- clean (100)-oriented TiN surface, reaction C4H10N* → C4H9N + H* at a full inhibitor layer of butylamine (bound by BuNH2 → C4H10N* + ½ H2; 5.6 per nm²), 1.78 nm² cell: transition-state theory on optB88-vdW//r2SCAN+rVV10 (remark: r2SCAN+rVV10 missed its lab check on layers' densities and losses) Arrhenius parameter E_a for the forward rate constant at 250 °C 1.00 eV, log10[k₊ (s⁻¹)] for the forward reaction at 250 °C 3.0, base-10 logarithm of the reverse rate coefficient in s⁻¹ at 250 °C 12.3, Arrhenius-form activation energy for release of the gaseous product from the surface at 250 °C 1.27 eV, log10 of the first-order rate constant for desorption of the gaseous product in s⁻¹ at 250 °C 6.2
- clean Ru(0001) surface, reaction C8H20NSi* → CH2* + C7H18NSi* at a full inhibitor layer of butyl(dimethylamino)dimethylsilane (bound by SiMe2(nBu)(NMe2) → SiC8H20N* + ½ H2; 1.9 per nm²), 1.57 nm² cell: transition-state theory on r2SCAN+rVV10 (remark: this method missed its lab check on layers' densities and losses; with estimated vibrations) Arrhenius parameter E_a for the forward rate constant at 250 °C 0.25 eV, log10 of the forward Arrhenius prefactor in s⁻¹ at 250 °C 12.7, log10[k₊ (s⁻¹)] for the forward reaction at 250 °C 10.2, log10 of the forward rate per site in s⁻¹ at 250 °C, ignoring the reverse reaction 10.2